First-principles data

With DFT (LDA), we obtain for a 5-layer stack of BN in Ab Bc Cb Bc Ca stacking (sites labeled bottom to top, uppercase for anions and lowercase for cations) (remark: not checked against measurements; the LDA lacks long-range dispersion) an interlayer binding energy (per interface) of 10.17 meV/Å². Calculations on a parallel bilayer of WSe2 sliding from AbA BcB to AbA CaC stacking (at -1% biaxial strain, sites lettered from the bottom, anions in capitals) with DFT (LDA) (remark: not checked against measurements; the LDA lacks long-range dispersion) yield an interlayer binding energy of 12.40 meV/Å². With r²SCAN+rVV10, we obtain for a 5-layer stack of MoS2 in AbA CaC AbA CaC AbA stacking (sites lettered from the bottom, anions in capitals) (remark: not checked against measurements) an interlayer binding energy (per interface) of 22.13 meV/Å².